CrO₆TeTm (space group No. 163), at 300 kelvin by r2SCAN+U -> 50% thermal conductivity accumulation frequency at 100 nm grain size 92 cm^-1, 90% thermal conductivity accumulation frequency at 100 nm grain size 305 cm^-1
BaSn₂Zn₂ (space group No. 129) by PBEsol with spin–orbit coupling -> TCR at room temperature 0.34 % per K, volume resistivity at 77 K 4.6 μΩ·cm, 300 K resistivity of a 8 nm line along the most conductive of the three axes 38 μΩ·cm, electronic mean free path λ at room temperature weighted by contribution to the current 11 nm, Drude lifetime τD at room temperature 11 fs, Wiedemann–Franz estimate of κe at room temperature 34 W/m·K
Ba₂BeP₂ (space group No. 72), at 600 kelvin by r2SCAN+rVV10 -> 50% thermal conductivity accumulation frequency at 100 nm grain size 50 cm^-1, 90% thermal conductivity accumulation frequency at 100 nm grain size 172 cm^-1
perovskite bismuth indate (space group No. 33), free holes by r2SCAN with spin–orbit coupling -> S at carrier concentration 1e+18 cm⁻³ and T = 600 K 819 μV/K, S at carrier concentration 1e+19 cm⁻³ and T = 600 K 620 μV/K, S at carrier concentration 1e+20 cm⁻³ and T = 600 K 422 μV/K, S at carrier concentration 1e+21 cm⁻³ and T = 600 K 223 μV/K